Relaxed structures from a DFT study of these cases:
- a 2-atom Ag cluster on α-cristobalite SiO2(101) with 2.4 OSiMe3 and 2.4 OH per nm²
- a single Ag adatom on α-cristobalite SiO2(101) with 2.4 OSiMe3 and 2.4 OH per nm²
- a 3-atom Ag cluster on α-cristobalite SiO2(101) with 2.4 OSiMe3 and 2.4 OH per nm²
- a 4-atom Ag cluster on α-cristobalite SiO2(101) with 2.4 OSiMe3 and 2.4 OH per nm²
- a 5-atom Ag cluster on α-cristobalite SiO2(101) with 2.4 OSiMe3 and 2.4 OH per nm²
- a 6-atom Ag cluster on α-cristobalite SiO2(101) with 2.4 OSiMe3 and 2.4 OH per nm²

They can include metastable forms and reference structures, such as a clean host or a free molecule. Learned potentials proposed many of the starting structures, and made any amorphous part.

A slab (Ag2C12H48O64Si36), relaxed in r2SCAN+rVV10 with the first 40 atoms held:
162
Lattice="12.8567 0 0 -2.0524 12.6918 0 0 0 30.6" pbc="T T F"
H 7.08 2.814 2
H 3.353 5.987 2
H -0.375 9.16 2
H 8.755 12.333 2
H 1.73 0.184 2.474
H 10.859 3.357 2.474
H 7.132 6.53 2.474
H 3.405 9.703 2.474
O 5.86 1.102 3.332
O 2.133 4.275 3.332
O 11.262 7.448 3.332
O 7.535 10.621 3.332
Si 6.589 2.542 3.355
Si 2.862 5.715 3.355
Si -0.866 8.888 3.355
Si 8.264 12.061 3.355
Si 2.254 0.294 3.843
O 9.266 0.518 3.774
Si 11.383 3.467 3.843
O 5.539 3.691 3.774
Si 7.656 6.64 3.843
O 1.812 6.864 3.774
Si 3.929 9.813 3.843
O 10.942 10.037 3.774
O 0 2.816 3.898
O 9.129 5.989 3.898
O 5.402 9.162 3.898
O 1.675 12.335 3.898
Si 5.232 0.017 4.345
O 2.383 1.84 4.29
Si 1.505 3.19 4.345
O 11.512 5.013 4.29
Si 10.634 6.363 4.345
O 7.785 8.186 4.29
Si 6.907 9.536 4.345
O 4.058 11.358 4.29
O 7.806 2.577 4.414
O 4.078 5.75 4.414
O 0.351 8.923 4.414
O 9.48 12.096 4.414
Si 9.103 1.723 4.836
Si 5.376 4.893 4.846
Si 1.648 8.068 4.836
O 10.412 2.67 4.866
O 6.682 5.845 4.865
O 2.957 9.014 4.866
Si 10.781 11.233 4.855
O -0.777 12.195 4.866
O 5.253 0.623 5.844
O 1.532 3.815 5.845
O 10.677 7 5.829
O 6.937 10.157 5.842
O 8.883 1.132 6.315
O 5.176 4.298 6.33
O 1.414 7.464 6.309
O 10.622 10.628 6.348
O 9.615 5.069 7.225
O 5.866 8.227 7.24
Si 4.83 0.184 7.344
O 0.5 1.893 7.267
Si 1.14 3.379 7.349
Si 10.257 6.551 7.32
Si 6.498 9.711 7.332
O 2.134 11.394 7.271
O 3.636 6.898 7.622
O 11.091 0.61 7.669
O 7.376 3.775 7.713
Si 2.145 7.499 7.745
Si 9.582 1.176 7.763
Si 5.865 4.331 7.791
Si -1.608 10.656 7.842
O 3.735 1.221 7.919
O 9.153 7.57 7.908
O -0.1 10.09 7.882
O 5.39 10.725 7.928
O 0.019 4.357 7.986
Si 12.564 0.89 8.245
Si 5.091 7.221 8.247
O 6.128 0.249 8.3
O 2.417 3.426 8.329
Si 8.863 4.079 8.266
O 11.546 6.587 8.285
O 2.236 9.001 8.332
O 7.763 9.755 8.328
Si 1.424 10.407 8.348
O 9.666 2.679 8.357
O 5.922 5.843 8.379
O -1.559 12.186 8.387
O 8.735 0.228 8.739
O 1.294 6.568 8.741
O 5.009 3.392 8.774
O 10.327 9.765 8.818
Si 5.314 12.06 8.843
Si 3.65 2.521 8.873
Si -0.074 5.72 8.859
Si 8.988 8.859 8.878
O 4.991 7.84 9.743
O 12.539 1.467 9.783
O 8.881 4.699 9.763
O 1.575 11.094 9.794
H 8.455 5.549 9.912
H 4.568 8.699 9.851
H 12.242 2.364 9.97
H -0.156 8.446 10.249
O 3.411 2.099 10.404
O -0.281 5.384 10.421
O 8.694 8.342 10.362
O 5.138 11.674 10.39
H 0.873 11.172 10.468
H 7.746 2.07 10.588
H 11.068 8.097 10.811
H 6.029 1.784 10.887
H 3.917 5.139 10.965
C -0.742 8.107 11.108
Ag 0.917 0.001 11.194
C 7.027 1.686 11.317
H 2.265 6.973 11.335
H 9.863 0.122 11.389
H 6.358 9.872 11.412
H 0.99 3.697 11.458
H 5.332 4.209 11.457
H 7.024 6.026 11.643
C 4.303 4.46 11.728
Si -0.128 6.46 11.7
Si 5.381 12.61 11.754
Si 3.317 2.883 11.872
Si 8.138 8.206 11.919
H -0.631 8.876 11.883
H 5.686 8.372 12.042
H 8.716 5.758 12.099
C 6.511 9.078 12.143
H 7.089 2.337 12.193
C 1.509 3.139 12.238
C 1.651 6.69 12.194
C 7.181 12.563 12.247
H 1.027 2.158 12.349
C 7.848 6.398 12.261
H 7.508 11.599 12.635
H 4.33 5.005 12.674
H 2.096 5.811 12.655
H 9.75 9.915 12.716
H 3.221 11.899 12.679
Ag -0.053 11.103 12.847
H 10.676 5.699 12.863
H 1.706 7.511 12.917
H 9.423 0.622 13.02
C 4.254 11.878 13.037
C 11.738 5.755 13.106
C 9.412 8.935 13.066
H 6.462 9.522 13.14
H 3.516 0.845 13.241
H 5.076 1.681 13.172
C 4 1.826 13.235
H 1.371 3.666 13.186
H 10.294 8.302 13.164
H 4.522 10.835 13.217
H 12.077 4.746 13.347
H 7.538 6.274 13.303
H -1.011 6.368 14.005
H 4.294 12.41 13.99
H 8.983 9.067 14.063
H 3.78 2.308 14.192

A slab (Ag2C12H48O64Si36), relaxed in r2SCAN+rVV10 with the first 40 atoms held:
162
Lattice="12.8567 0 0 -2.0524 12.6918 0 0 0 30.6" pbc="T T F"
H 7.08 2.814 2
H 3.353 5.987 2
H -0.375 9.16 2
H 8.755 12.333 2
H 1.73 0.184 2.474
H 10.859 3.357 2.474
H 7.132 6.53 2.474
H 3.405 9.703 2.474
O 5.86 1.102 3.332
O 2.133 4.275 3.332
O 11.262 7.448 3.332
O 7.535 10.621 3.332
Si 6.589 2.542 3.355
Si 2.862 5.715 3.355
Si -0.866 8.888 3.355
Si 8.264 12.061 3.355
Si 2.254 0.294 3.843
O 9.266 0.518 3.774
Si 11.383 3.467 3.843
O 5.539 3.691 3.774
Si 7.656 6.64 3.843
O 1.812 6.864 3.774
Si 3.929 9.813 3.843
O 10.942 10.037 3.774
O 0 2.816 3.898
O 9.129 5.989 3.898
O 5.402 9.162 3.898
O 1.675 12.335 3.898
Si 5.232 0.017 4.345
O 2.383 1.84 4.29
Si 1.505 3.19 4.345
O 11.512 5.013 4.29
Si 10.634 6.363 4.345
O 7.785 8.186 4.29
Si 6.907 9.536 4.345
O 4.058 11.358 4.29
O 7.806 2.577 4.414
O 4.078 5.75 4.414
O 0.351 8.923 4.414
O 9.48 12.096 4.414
Si 9.103 1.724 4.835
Si 5.376 4.893 4.846
Si 1.648 8.068 4.837
O 10.412 2.67 4.867
O 6.682 5.845 4.866
O 2.957 9.014 4.865
Si 10.781 11.233 4.855
O -0.777 12.195 4.866
O 5.251 0.625 5.843
O 1.532 3.815 5.844
O 10.677 6.999 5.83
O 6.938 10.156 5.842
O 8.882 1.133 6.315
O 5.175 4.297 6.33
O 1.418 7.466 6.311
O 10.62 10.627 6.347
O 9.612 5.071 7.229
O 5.867 8.227 7.241
Si 4.825 0.186 7.343
O 0.495 1.898 7.269
Si 1.137 3.383 7.349
Si 10.254 6.553 7.321
Si 6.497 9.712 7.332
O 2.127 11.397 7.268
O 3.636 6.903 7.632
O 11.089 0.611 7.67
O 7.373 3.773 7.714
Si 2.144 7.505 7.748
Si 9.58 1.177 7.764
Si 5.862 4.33 7.791
Si -1.611 10.657 7.842
O 3.731 1.223 7.918
O 9.15 7.575 7.905
O -0.104 10.09 7.882
O 5.387 10.725 7.925
O 0.017 4.364 7.981
Si 12.562 0.891 8.245
O 6.123 0.249 8.301
O 2.414 3.429 8.327
Si 8.86 4.08 8.267
O 11.541 6.591 8.289
Si 5.094 7.224 8.251
O 2.233 9.007 8.333
O 7.76 9.758 8.331
Si 1.419 10.412 8.347
O 9.665 2.68 8.358
O 5.921 5.842 8.377
O -1.558 12.189 8.383
O 8.73 0.23 8.738
O 1.29 6.575 8.744
O 5.006 3.392 8.775
O 10.324 9.769 8.82
Si 5.31 12.06 8.842
Si 3.645 2.523 8.873
Si -0.077 5.725 8.859
Si 8.985 8.861 8.879
O 5.007 7.839 9.749
O 12.538 1.465 9.784
O 8.876 4.698 9.766
O 1.566 11.105 9.791
H 8.441 5.542 9.917
H 4.623 8.715 9.861
H 12.215 2.352 9.979
H -0.153 8.45 10.26
O 3.401 2.101 10.402
O -0.281 5.384 10.42
O 8.693 8.341 10.362
O 5.136 11.671 10.389
H 0.865 11.178 10.466
H 7.729 2.072 10.58
H 11.066 8.098 10.804
H 6.016 1.773 10.888
H 3.905 5.134 10.964
C -0.747 8.106 11.111
Ag -1.163 12.69 11.207
C 7.016 1.683 11.313
H 9.86 0.148 11.362
H 2.258 6.983 11.356
H 6.365 9.877 11.408
H 0.981 3.698 11.462
H 5.321 4.207 11.461
H 6.998 6.031 11.614
C 4.291 4.457 11.73
Si -0.136 6.459 11.701
Si 5.386 12.611 11.75
Si 3.306 2.881 11.873
Si 8.132 8.197 11.917
H -0.644 8.871 11.891
H 8.678 5.741 12.104
H 5.683 8.39 12.059
C 6.516 9.089 12.145
H 7.077 2.336 12.188
C 1.5 3.14 12.241
C 7.815 6.391 12.247
C 1.639 6.695 12.209
C 7.19 12.576 12.226
H 1.013 2.162 12.356
H 7.532 11.611 12.6
H 4.316 5.007 12.675
H 2.085 5.817 12.672
H 9.761 9.878 12.737
H 3.236 11.889 12.693
H 10.662 5.684 12.84
Ag -0.062 11.095 12.843
H 1.682 7.515 12.933
H 9.435 0.629 13.003
C 4.272 11.876 13.043
C 11.72 5.748 13.097
C 9.41 8.897 13.075
H 6.479 9.543 13.138
H 3.506 0.833 13.224
H 5.065 1.673 13.165
C 3.989 1.815 13.228
H 1.368 3.668 13.189
H 10.283 8.252 13.17
H 4.547 10.836 13.226
H 12.064 4.741 13.343
H 7.481 6.272 13.282
H 11.811 6.362 13.997
H 4.316 12.413 13.992
H 8.978 9.022 14.072
H 3.767 2.287 14.191

A slab (Ag2C12H48O64Si36), relaxed in PBEsol with the first 40 atoms held:
162
Lattice="12.8567 0 0 -2.0524 12.6918 0 0 0 30.6" pbc="T T F"
H 7.08 2.814 2
H 3.353 5.987 2
H -0.375 9.16 2
H 8.755 12.333 2
H 1.73 0.184 2.474
H 10.859 3.357 2.474
H 7.132 6.53 2.474
H 3.405 9.703 2.474
O 5.86 1.102 3.332
O 2.133 4.275 3.332
O 11.262 7.448 3.332
O 7.535 10.621 3.332
Si 6.589 2.542 3.355
Si 2.862 5.715 3.355
Si -0.866 8.888 3.355
Si 8.264 12.061 3.355
Si 2.254 0.294 3.843
O 9.266 0.518 3.774
Si 11.383 3.467 3.843
O 5.539 3.691 3.774
Si 7.656 6.64 3.843
O 1.812 6.864 3.774
Si 3.929 9.813 3.843
O 10.942 10.037 3.774
O 0 2.816 3.898
O 9.129 5.989 3.898
O 5.402 9.162 3.898
O 1.675 12.335 3.898
Si 5.232 0.017 4.345
O 2.383 1.84 4.29
Si 1.505 3.19 4.345
O 11.512 5.013 4.29
Si 10.634 6.363 4.345
O 7.785 8.186 4.29
Si 6.907 9.536 4.345
O 4.058 11.358 4.29
O 7.806 2.577 4.414
O 4.078 5.75 4.414
O 0.351 8.923 4.414
O 9.48 12.096 4.414
Si 9.106 1.724 4.843
O 10.418 2.671 4.884
Si 5.377 4.889 4.86
O 6.687 5.843 4.883
Si 1.653 8.065 4.859
O 2.961 9.021 4.882
Si 10.779 11.236 4.865
O -0.766 12.189 4.882
O 5.308 0.652 5.836
O 10.678 6.987 5.848
O 1.568 3.805 5.85
O 6.906 10.129 5.874
O 8.86 1.137 6.327
O 5.154 4.284 6.349
O 1.454 7.481 6.357
O 10.556 10.675 6.371
O 9.43 5.145 7.22
O 2.023 11.482 7.204
Si 4.777 0.25 7.308
O 0.385 1.937 7.258
Si 1.067 3.407 7.338
Si 10.159 6.592 7.334
O 5.744 8.296 7.345
Si 6.441 9.757 7.392
O 11.026 0.584 7.74
Si 9.55 1.237 7.784
O 3.675 1.334 7.791
O 7.285 3.718 7.839
Si 5.794 4.356 7.84
O -0.04 4.479 7.836
O 3.553 6.942 7.918
Si 2.067 7.576 7.86
O 9.086 7.682 7.862
O -0.176 10.145 7.856
Si -1.679 10.742 7.873
O 5.37 10.846 7.966
Si 12.495 0.958 8.322
O 9.686 2.762 8.323
Si 8.79 4.116 8.303
Si 1.335 10.504 8.311
O 5.984 0.284 8.389
O 2.278 3.45 8.417
O 5.918 5.882 8.366
O 11.383 6.585 8.396
Si 5.064 7.27 8.414
O 2.153 9.111 8.383
O 7.689 9.805 8.429
O -1.588 12.262 8.448
O 8.621 0.399 8.803
O 1.121 6.701 8.838
Si 3.551 2.546 8.868
O 4.873 3.487 8.857
Si -0.177 5.73 8.863
Si 8.952 8.91 8.921
O 10.279 9.845 8.874
Si 5.243 12.168 8.894
O 12.433 1.626 9.805
O 8.87 4.715 9.814
O 1.426 11.205 9.789
H 12.18 2.564 9.868
O 5.194 7.836 9.919
H 1.188 12.149 9.862
H 8.327 5.494 10.027
O 3.332 1.882 10.319
O -0.346 5.143 10.363
H 4.43 8.215 10.448
O 8.766 8.345 10.416
O 5.089 11.874 10.499
H 8.005 2.341 10.684
H 11.234 7.942 11.041
H 0.156 8.149 11.014
H 10.229 0.74 11.133
H 6.608 6.236 11.148
H 8.007 11.665 11.126
H 6.372 1.993 11.298
H 6.318 9.782 11.262
Ag 3.469 10.247 11.277
C 7.447 1.874 11.508
C -0.691 7.724 11.586
Si 7.906 0.085 11.742
C 7.711 12.582 11.656
H 0.908 3.052 11.905
Si -0.39 5.91 11.854
H 2.08 5.92 11.904
Si 8.045 8.119 11.907
H 0.739 1.291 12.003
Si 3.131 1.944 11.977
H 8.059 5.6 12.024
C 7.31 6.406 11.981
H 4.722 0.048 12.236
H 3.878 4.309 12.166
Ag 2.713 8.011 12.182
C 6.732 9.395 12.205
H 10.209 5.007 12.323
H 0.986 12.172 12.32
C 1.325 2.147 12.373
H 7.68 2.442 12.425
H 5.215 3.202 12.546
H -0.722 8.262 12.547
C 3.717 0.296 12.618
C 4.132 3.361 12.665
C 1.29 5.754 12.673
H 8.14 12.535 12.671
C 11.178 5.002 12.845
H 5.885 8.953 12.757
H 7.126 10.234 12.796
H 6.712 6.333 12.906
H 11.486 3.951 12.973
H 1.506 4.781 13.139
H 9.876 9.25 13.166
H 4.626 11.169 13.228
H 10.047 7.478 13.28
C 9.322 8.303 13.256
C 5.144 12.141 13.354
H 1.184 2.224 13.464
H 1.38 6.524 13.469
H 3.773 0.291 13.719
H 3.926 3.486 13.741
H 6.47 0.162 13.775
H 11.044 5.438 13.848
H 5.943 11.99 14.098
H 8.791 8.316 14.223

A slab (Ag2C12H48O64Si36), relaxed in rev-vdW-DF2 with the first 40 atoms held:
162
Lattice="12.8567 0 0 -2.0524 12.6918 0 0 0 30.6" pbc="T T F"
H 7.08 2.814 2
H 3.353 5.987 2
H -0.375 9.16 2
H 8.755 12.333 2
H 1.73 0.184 2.474
H 10.859 3.357 2.474
H 7.132 6.53 2.474
H 3.405 9.703 2.474
O 5.86 1.102 3.332
O 2.133 4.275 3.332
O 11.262 7.448 3.332
O 7.535 10.621 3.332
Si 6.589 2.542 3.355
Si 2.862 5.715 3.355
Si -0.866 8.888 3.355
Si 8.264 12.061 3.355
Si 2.254 0.294 3.843
O 9.266 0.518 3.774
Si 11.383 3.467 3.843
O 5.539 3.691 3.774
Si 7.656 6.64 3.843
O 1.812 6.864 3.774
Si 3.929 9.813 3.843
O 10.942 10.037 3.774
O 0 2.816 3.898
O 9.129 5.989 3.898
O 5.402 9.162 3.898
O 1.675 12.335 3.898
Si 5.232 0.017 4.345
O 2.383 1.84 4.29
Si 1.505 3.19 4.345
O 11.512 5.013 4.29
Si 10.634 6.363 4.345
O 7.785 8.186 4.29
Si 6.907 9.536 4.345
O 4.058 11.358 4.29
O 7.806 2.577 4.414
O 4.078 5.75 4.414
O 0.351 8.923 4.414
O 9.48 12.096 4.414
Si 9.105 1.721 4.848
O 10.42 2.671 4.893
Si 5.374 4.884 4.867
O 6.688 5.841 4.893
Si 1.65 8.061 4.865
O 2.963 9.018 4.893
Si 10.777 11.232 4.874
O -0.764 12.187 4.893
O 5.32 0.639 5.843
O 1.579 3.808 5.85
O 10.691 6.989 5.849
O 6.904 10.136 5.877
O 8.855 1.113 6.323
O 5.135 4.257 6.347
O 1.432 7.46 6.357
O 10.546 10.65 6.377
O 0.366 1.917 7.226
O 9.413 5.124 7.178
O 1.984 11.461 7.194
Si 4.745 0.235 7.3
Si 1.041 3.396 7.323
Si 10.137 6.579 7.321
O 5.727 8.266 7.294
Si 6.407 9.743 7.383
O 3.632 1.336 7.729
O 11.016 0.54 7.76
Si 9.538 1.204 7.787
O 7.273 3.669 7.827
Si 5.78 4.315 7.84
O -0.082 4.472 7.788
O 9.047 7.673 7.817
O 3.536 6.881 7.899
Si 2.05 7.533 7.861
O -0.197 10.084 7.883
Si -1.7 10.705 7.888
O 5.313 10.82 7.95
Si 12.498 0.935 8.311
O 9.686 2.739 8.316
Si 8.782 4.092 8.272
Si 1.322 10.463 8.304
O 5.925 0.259 8.418
O 2.234 3.439 8.43
O 5.919 5.85 8.355
O 11.338 6.563 8.417
Si 5.053 7.238 8.371
O 2.163 9.077 8.381
O -1.578 12.236 8.443
O 7.635 9.779 8.452
O 8.581 0.371 8.786
Si 3.512 2.517 8.845
O 1.092 6.67 8.842
O 4.845 3.456 8.861
Si -0.211 5.696 8.856
Si 8.908 8.872 8.916
O 10.233 9.824 8.889
Si 5.2 12.138 8.899
O 12.461 1.63 9.786
O 8.857 4.729 9.773
O 5.184 7.884 9.849
O 1.434 11.167 9.791
H 12.204 2.567 9.854
H 1.175 12.106 9.88
H 8.328 5.525 9.955
O 3.292 1.787 10.27
O -0.366 5.051 10.336
O 8.719 8.232 10.385
H 4.421 8.013 10.471
O 5.078 11.839 10.504
H 7.967 2.356 10.632
H 8.039 11.81 10.938
H 11.15 7.836 11.013
H 0.074 7.976 11.037
H 10.198 0.878 11.106
H 6.488 6.176 11.071
H 6.325 1.964 11.171
H 6.288 9.766 11.201
Ag 3.262 10.143 11.291
C 7.389 1.879 11.433
C -0.802 7.59 11.586
C 7.726 12.661 11.561
Si 7.908 0.101 11.705
Si 3.135 1.953 11.932
H 0.798 2.817 11.885
H 3.67 4.38 11.866
Si -0.575 5.755 11.854
C 7.129 6.362 11.945
Si 7.956 8.043 11.871
H 9.963 4.869 12.018
H 0.833 1.056 12.055
H 7.837 5.53 12.065
C 6.747 9.427 12.138
H 4.883 0.208 12.242
H 5.117 3.438 12.276
H 1.871 5.742 12.288
C 1.323 1.987 12.373
H 7.562 2.467 12.35
C 4.032 3.515 12.444
Ag 2.918 7.89 12.467
H -0.84 8.13 12.543
H 1.199 12.22 12.466
C 10.872 4.805 12.631
H 7.262 10.272 12.614
H 8.188 12.542 12.553
C 3.887 0.407 12.664
H 11.153 3.739 12.69
H 6.464 6.352 12.825
H 5.932 9.104 12.804
C 0.969 5.526 12.893
H 9.8 9.081 13.19
H 1.079 4.52 13.318
H 9.893 7.305 13.306
C 9.207 8.157 13.258
H 4.6 11.286 13.284
C 5.228 12.188 13.371
H 1.201 2.087 13.464
H 3.866 3.737 13.51
H 10.648 5.146 13.653
H 0.943 6.245 13.73
H 3.998 0.492 13.756
H 6.68 0.274 13.865
H 6.067 11.938 14.038
H 8.645 8.191 14.205

A slab (Ag2C12H48O64Si36), relaxed in PBEsol with the first 40 atoms held:
162
Lattice="12.8567 0 0 -2.0524 12.6918 0 0 0 30.6" pbc="T T F"
H 7.08 2.814 2
H 3.353 5.987 2
H -0.375 9.16 2
H 8.755 12.333 2
H 1.73 0.184 2.474
H 10.859 3.357 2.474
H 7.132 6.53 2.474
H 3.405 9.703 2.474
O 5.86 1.102 3.332
O 2.133 4.275 3.332
O 11.262 7.448 3.332
O 7.535 10.621 3.332
Si 6.589 2.542 3.355
Si 2.862 5.715 3.355
Si -0.866 8.888 3.355
Si 8.264 12.061 3.355
Si 2.254 0.294 3.843
O 9.266 0.518 3.774
Si 11.383 3.467 3.843
O 5.539 3.691 3.774
Si 7.656 6.64 3.843
O 1.812 6.864 3.774
Si 3.929 9.813 3.843
O 10.942 10.037 3.774
O 0 2.816 3.898
O 9.129 5.989 3.898
O 5.402 9.162 3.898
O 1.675 12.335 3.898
Si 5.232 0.017 4.345
O 2.383 1.84 4.29
Si 1.505 3.19 4.345
O 11.512 5.013 4.29
Si 10.634 6.363 4.345
O 7.785 8.186 4.29
Si 6.907 9.536 4.345
O 4.058 11.358 4.29
O 7.806 2.577 4.414
O 4.078 5.75 4.414
O 0.351 8.923 4.414
O 9.48 12.096 4.414
Si 9.106 1.721 4.85
Si 1.649 8.067 4.848
O 10.419 2.67 4.883
Si 5.378 4.891 4.859
O 6.688 5.845 4.881
O 2.963 9.014 4.883
Si 10.782 11.232 4.865
O -0.771 12.196 4.883
O 10.69 6.985 5.847
O 5.264 0.605 5.862
O 1.531 3.802 5.861
O 6.956 10.15 5.855
O 8.88 1.134 6.34
O 1.395 7.471 6.328
O 5.171 4.299 6.353
O 10.612 10.62 6.362
O 5.893 8.201 7.244
O 0.544 1.864 7.316
O 9.667 5.024 7.252
Si 10.29 6.519 7.347
O 2.15 11.38 7.321
Si 4.86 0.169 7.378
Si 1.171 3.363 7.381
Si 6.528 9.687 7.352
O 3.642 6.891 7.587
O 11.107 0.615 7.677
O 7.391 3.786 7.712
Si 9.588 1.167 7.795
Si 5.874 4.337 7.817
Si 2.151 7.497 7.759
O 9.162 7.515 7.949
O -0.091 10.069 7.877
Si -1.606 10.632 7.859
O 3.768 1.213 7.961
O 0.039 4.326 8.044
O 5.411 10.694 7.957
O 6.161 0.23 8.344
Si 12.577 0.872 8.286
Si 8.872 4.073 8.306
O 11.578 6.572 8.328
Si 5.082 7.223 8.258
O 9.658 2.66 8.427
O 2.461 3.431 8.352
O 5.917 5.844 8.428
O 2.252 8.992 8.378
O 7.792 9.72 8.363
Si 1.419 10.395 8.395
O -1.561 12.155 8.436
O 8.77 0.197 8.786
O 5.051 3.387 8.829
O 1.329 6.551 8.778
Si 3.684 2.517 8.921
Si -0.043 5.7 8.915
Si 9.013 8.811 8.923
O 10.359 9.716 8.85
Si 5.344 12.024 8.892
O 4.929 7.857 9.749
O 12.533 1.436 9.839
O 8.868 4.697 9.807
H 4.536 8.745 9.814
H 8.503 5.59 9.929
O 1.53 11.041 9.869
H 12.292 2.362 10.013
O 8.738 8.293 10.418
H -0.026 8.452 10.375
O 5.172 11.6 10.438
O 3.439 2.089 10.454
O -0.234 5.365 10.489
H 0.776 11.214 10.484
H 7.83 2.009 10.863
H 11.188 8.111 10.96
H 6.09 1.683 11.059
C -0.606 8.095 11.241
Ag 0.818 0.042 11.3
H 4.154 5.038 11.254
H 2.414 6.85 11.296
C 7.076 1.562 11.532
H 7.871 12.649 11.507
H 1.08 3.722 11.582
H 6.357 9.749 11.682
H 5.495 3.985 11.775
Si 0.012 6.429 11.781
H 5.794 8.078 11.879
Si 5.427 12.463 11.86
Si 3.37 2.766 11.986
C 4.457 4.284 11.997
H 7.356 5.836 11.978
Si 8.252 8.157 12.012
H -0.466 8.853 12.042
H 9.134 5.803 12.131
C 1.821 6.601 12.19
C 6.529 8.814 12.235
C 1.57 3.097 12.344
H 1.046 2.117 12.394
C 8.223 6.34 12.438
C 7.226 12.37 12.355
H 7.086 2.146 12.467
H 2.243 5.696 12.649
H 9.736 10.059 12.683
H 7.536 11.375 12.708
H 3.276 11.633 12.764
H 1.942 7.431 12.908
Ag -0.183 11.051 12.857
H 4.45 4.766 12.989
H 10.866 5.748 13.124
C 9.462 9.073 13.098
C 4.319 11.652 13.119
H 9.471 0.399 13.168
H 3.349 0.623 13.209
H 5.012 1.283 13.166
H 10.394 8.501 13.233
C 3.951 1.549 13.264
H 1.438 3.575 13.328
C -0.898 5.736 13.251
H 6.347 9.003 13.306
H 4.645 10.613 13.284
H -0.593 4.697 13.445
H 8.121 6.225 13.532
H -0.653 6.332 14.146
H 9.019 9.234 14.096
H 4.346 12.176 14.088
H 3.796 1.987 14.265

A slab (Ag2C12H48O64Si36), relaxed in rev-vdW-DF2 with the first 40 atoms held:
162
Lattice="12.8567 0 0 -2.0524 12.6918 0 0 0 30.6" pbc="T T F"
H 7.08 2.814 2
H 3.353 5.987 2
H -0.375 9.16 2
H 8.755 12.333 2
H 1.73 0.184 2.474
H 10.859 3.357 2.474
H 7.132 6.53 2.474
H 3.405 9.703 2.474
O 5.86 1.102 3.332
O 2.133 4.275 3.332
O 11.262 7.448 3.332
O 7.535 10.621 3.332
Si 6.589 2.542 3.355
Si 2.862 5.715 3.355
Si -0.866 8.888 3.355
Si 8.264 12.061 3.355
Si 2.254 0.294 3.843
O 9.266 0.518 3.774
Si 11.383 3.467 3.843
O 5.539 3.691 3.774
Si 7.656 6.64 3.843
O 1.812 6.864 3.774
Si 3.929 9.813 3.843
O 10.942 10.037 3.774
O 0 2.816 3.898
O 9.129 5.989 3.898
O 5.402 9.162 3.898
O 1.675 12.335 3.898
Si 5.232 0.017 4.345
O 2.383 1.84 4.29
Si 1.505 3.19 4.345
O 11.512 5.013 4.29
Si 10.634 6.363 4.345
O 7.785 8.186 4.29
Si 6.907 9.536 4.345
O 4.058 11.358 4.29
O 7.806 2.577 4.414
O 4.078 5.75 4.414
O 0.351 8.923 4.414
O 9.48 12.096 4.414
Si 9.104 1.719 4.853
O 10.42 2.67 4.893
Si 5.378 4.889 4.863
O 6.69 5.846 4.891
Si 1.648 8.064 4.854
O 2.964 9.014 4.892
Si 10.781 11.229 4.874
O -0.769 12.196 4.893
O 10.683 7.008 5.84
O 5.252 0.627 5.857
O 1.526 3.814 5.861
O 6.943 10.167 5.852
O 8.869 1.116 6.338
O 1.395 7.452 6.331
O 5.172 4.279 6.352
O 10.61 10.606 6.371
O 9.621 5.065 7.242
O 5.853 8.227 7.242
O 0.492 1.895 7.318
Si 10.25 6.563 7.34
Si 6.482 9.722 7.347
O 2.107 11.401 7.301
Si 4.813 0.198 7.367
Si 1.129 3.394 7.382
O 3.636 6.851 7.623
O 11.094 0.556 7.682
O 7.391 3.736 7.736
Si 9.588 1.155 7.789
Si 5.879 4.32 7.816
Si 2.149 7.488 7.767
O 3.705 1.241 7.937
O 9.118 7.578 7.913
O -0.105 10.034 7.918
Si -1.613 10.633 7.874
O 5.354 10.737 7.931
O -0.008 4.375 8.014
Si 12.563 0.866 8.289
Si 8.882 4.066 8.297
O 11.529 6.622 8.336
Si 5.09 7.21 8.262
O 6.105 0.274 8.35
O 9.711 2.667 8.386
O 2.408 3.465 8.377
O 5.959 5.843 8.399
O 2.28 9 8.351
O 7.732 9.775 8.379
Si 1.421 10.392 8.387
O -1.525 12.171 8.422
O 8.729 0.228 8.791
O 5.019 3.398 8.825
O 1.294 6.582 8.796
Si 3.64 2.538 8.917
Si -0.089 5.736 8.913
Si 8.957 8.853 8.921
O 10.308 9.764 8.875
Si 5.293 12.061 8.884
O 12.492 1.423 9.847
O 8.897 4.68 9.809
O 4.962 7.828 9.767
H 4.521 8.691 9.864
O 1.566 11.05 9.861
H 12.131 2.308 10.033
H 8.474 5.543 9.955
H -0.18 8.491 10.309
O 8.659 8.304 10.405
O 5.12 11.652 10.437
O 3.416 2.109 10.459
O -0.29 5.404 10.487
H 0.828 11.192 10.494
H 7.856 2.08 10.722
H 6.111 1.805 10.937
H 11.042 8.108 10.878
H 3.967 5.177 11.008
C -0.761 8.143 11.177
H 2.296 6.989 11.345
C 7.095 1.68 11.41
Ag -1.337 12.645 11.401
H 7.852 12.689 11.413
H 1.006 3.739 11.522
H 5.385 4.232 11.512
H 6.258 9.785 11.511
C 4.349 4.49 11.778
H 7.11 5.916 11.803
Si -0.112 6.502 11.768
Si 5.408 12.58 11.818
Si 3.342 2.918 11.932
Si 8.119 8.178 11.988
H -0.658 8.918 11.957
H 5.646 8.214 12.057
H 8.845 5.761 12.187
C 1.683 6.762 12.23
C 6.437 8.959 12.21
H 7.127 2.305 12.317
C 1.535 3.196 12.315
C 7.221 12.471 12.29
C 7.942 6.356 12.377
H 1.048 2.213 12.455
H 4.373 5.039 12.732
H 9.677 9.987 12.734
H 7.515 11.492 12.689
H 2.134 5.909 12.751
H 3.237 11.865 12.762
H 1.74 7.634 12.903
H 10.722 5.71 12.995
Ag -0.023 11.191 13.044
H 9.502 0.536 13.058
C 9.36 9.005 13.119
C 4.279 11.857 13.118
H 5.112 1.712 13.241
C 11.794 5.795 13.213
H 6.35 9.35 13.236
H 3.533 0.885 13.343
C 4.03 1.867 13.309
H 1.417 3.748 13.259
H 10.264 8.4 13.261
H 4.555 10.812 13.322
H 7.687 6.242 13.443
H -0.693 4.793 13.474
H -0.947 6.439 14.1
H 8.903 9.164 14.109
H 4.322 12.415 14.066
H 3.822 2.377 14.265
